Computed values

When BaThAs2 (R-3m) is calculated with r²SCAN+rVV10, the bulk modulus is 63 GPa.